DFT results

NbAlO$_{4}$ (I$\bar{4}$m2, no. 119) by PBEsol → elastic constant C13 129.1 GPa, elastic constant C33 222.8 GPa, elastic constant C44 51.04 GPa, Poisson's ratio (Hill average) 0.339, longitudinal speed of sound in a polycrystal 7.834 km/s, transverse speed of sound in a polycrystal 3.864 km/s
ordered Hf$_{0.5}$Ti$_{0.5}$Ge$_{0.5}$Si$_{1.5}$ (C2, no. 5) by r2SCAN → density of states within about 0.2 eV of the Fermi level 0.321 states/eV per atom
GdB$_{6}$ (Pm$\bar{3}$m, no. 221) by WC → net magnetic moment 1.02 μB/atom
WZrS$_{3}$Se (P3m1, no. 156) by rev-vdW-DF2 → density of states within about 0.2 eV of the Fermi level 0.238 states/eV per atom
Ru$_{2}$LaKO$_{6}$ (Amm2, no. 38), +3.6% biaxial strain in the (001) plane by PBEsol → longest distance from Ru to its first shell of neighbours 2.086 Å, strain normal to the (001) plane -3.542 %
ordered Mg$_{0.75}$Cd$_{0.125}$Zn$_{0.125}$O (P4/mmm, no. 123), -1% uniaxial strain along [001] by PBEsol → lattice constant a 4.337 Å, lattice constant c 8.495 Å, density 4.692 g/cm³, mean distance to the nearest neighbour 2.089 Å, shortest distance from O to its first shell of neighbours 1.997 Å, longest distance from O to its first shell of neighbours 2.251 Å
MoTiSi$_{2}$ (Pmc2$_{1}$, no. 26) by PBE → longest distance from Ti to its first shell of neighbours 2.647 Å
ordered LiTa$_{0.5}$Nb$_{0.5}$O$_{3}$ (C2, no. 5) by HSE06@PBE → calculated smallest direct gap 5.765 eV
ZnPdMg$_{2}$ (P4/mmm, no. 123), -2% uniaxial strain along [110] by PET-OMat-S (machine-learned potential) → energy relative to the unstrained cell 1.517 meV/atom, uniaxial stress, positive in tension -1.381 GPa
La2YAlO6 (R-3) by SevenNet-0+D3(BJ) (machine-learned potential) → formation energy -3.45 eV/atom
SnGe4Si (P3m1) by r2SCAN → lattice constant a 4.087 Å, lattice constant c 10.05 Å, density 4.994 g/cm³, mean distance to the nearest neighbour 2.462 Å
orthorhombic Ti$_{2}$La$_{2}$O$_{7}$ (Cmc2$_{1}$, no. 36), +3.6% shear strain between [010] and [100] by HSE06 → calculated smallest direct gap 4.576 eV; vs experiment: unstrained Ti2La2O7 (monoclinic perovskite, P21): band gap 3.8 eV